Calculated properties

r²SCAN+rVV10 gives a neutral P vacancy (site 7 of 8) in InGaP2 (R3m) (48-atom cell) (remark: doubtful: the moment doesn't fit the electron count, so bands are partly filled on this k-mesh) a calculated energy separation between the highest filled and lowest empty states of 0.000 eV.
HSE06 predicts that the (110) face of Pd5Sn (Cmme) (9.1 Å film) has a DOS within ~0.2 eV of E_F of 0.384 states/eV per atom.
r²SCAN gives a neutral Yb monovacancy in YbMn2Ge2 (I4/mmm) (25-atom cell, from the pure elements) (remark: doubtful: it includes the strain energy of another functional's geometry) an E_f of 3.72 eV.
PBEsol gives the (10-11) face of Mg6PtAg2 (P-3m1) (11.0 Å film) a work function φ of 3.38 eV.
HSE06 predicts that Ga5Al3N6P2 (Cm) has a DOS within ~0.4 eV of E_F of 0.008 states/eV per atom.
PBEsol predicts that the (010) face of ScNiGe (Pnma) (4.0 Å film) (remark: doubtful) has a work function φ of 4.14 eV.
r²SCAN+SOC predicts that Al incorporated on the Ge sublattice (9-fold site) in Pd3Ni4Ge4 (Imm2) (1 in 12) has a DOS within ~0.4 eV of E_F of 0.423 states/eV per atom.
r²SCAN predicts that Hf incorporated on the Ta sublattice in Ta2WMo2Si3 (C2/c) (1 in 8) has a unit cell dimension a of 11.02 Å, a unit-cell parameter b of 9.698 Å, a lattice parameter c of 5.036 Å, a ⟨d⟩ from the doped site to its 15 NNs of 2.941 Å and a change in average atomic volume of 0.646 %.
PBEsol gives Ti incorporated on the Zr sublattice in ZrWN2 (P-6m2) (1 in 8) a DOS within ~0.4 eV of E_F of 0.387 states/eV per atom.
PBEsol gives a neutral Nb-on-Mo antisite (site 1 of 5) in Nb3Mo5CN7 (Pm) (32-atom cell, from the pure elements) an E_f of -1.28 eV.
WC predicts that Mg2Ge2Se2STe3 (Cm) (remark: doubtful: it includes the strain energy of another functional's geometry) has a formation energy of -0.39 eV/atom.
SevenNet-l3i5 (machine-learned potential) predicts that the (010) face of Ca3Ir2Ge4 (C2/m) (8.6 Å film) has a surface formation energy of 0.77 J/m2.
EAM (force field) gives the (10-10) surface of TaCo3 (P63/mmc) (8.8 Å film) a surface formation energy of 2.53 J/m2.
r²SCAN+rVV10 predicts that the (100) face of Y2Ge5 (Pmmn) (5.8 Å film) has a work function φ of 3.92 eV.
r²SCAN+SOC gives a neutral La-on-Zn antisite in LaZnGa3 (P-1) (30-atom cell) a DOS within ~0.4 eV of E_F of 0.311 states/eV per atom.
r²SCAN predicts that La5PAs4 (Immm) has a unit cell dimension a of 4.367 Å, a unit-cell parameter b of 6.176 Å, a lattice parameter c of 21.83 Å, a volumetric mass density of 5.783 g/cm^3, a mean nearest-neighbour (NN) spacing of 3.076 Å and a smallest interatomic separation of 3.053 Å.
r²SCAN gives the (010) face of MgSc6Cu5 (Cmmm) (6.9 Å film) a surface formation energy of 1.37 J/m2.
r²SCAN-L predicts that a neutral Cu-on-Ru antisite defect in Y2Ru3Cu (R-3m) (24-atom cell, from the pure elements) (remark: doubtful: it includes the strain energy of another functional's geometry) has an E_f of -0.04 eV.
PET-OMat-S (machine-learned potential) predicts that Y3LuCu4C4 (I-42m) has a K_0 of 119 GPa.
PET-OMAD-S+D3(BJ) (machine-learned potential) predicts that Bi2InSbSTe5 (Pm) has a G_H of 18.63 GPa, a Hill Young's modulus E_H of 49.08 GPa, a maximum phonon frequency at Γ (simulation cell) of 187.0 1/cm and a Poisson's ratio from the Hill-averaged bulk and shear moduli of 0.318.
r²SCAN predicts that Ag4Hg2Sn2SOTe6 (Cm) has an average distance d_avg from S to the 4 nearest atoms of 2.571 Å and an average distance d_avg from O to the 4 nearest atoms of 2.509 Å.
r²SCAN gives Si incorporated on the Al sublattice (site 2 of 3) in In2Ga3Al3P8 (Pm) (1 in 6) a unit cell dimension a of 6.862 Å, a unit-cell parameter b of 3.924 Å, a lattice parameter c of 12.98 Å, a ⟨d⟩ from the doped site to its 4 NNs of 2.327 Å and a change in average atomic volume of -0.647 %.
r²SCAN gives In3Al2AsSb4 (I-4m2) an effective mass of electrons of 0.04 m₀.
r²SCAN gives Ga3B15P16O2 (Cm) (close pair) (remark: doubtful: the cells may differ in a second way, such as a distortion that only some of them made, so their differences needn't come from the stated change) an energy change ΔE on forming the pair from isolated defects of -1.980 eV.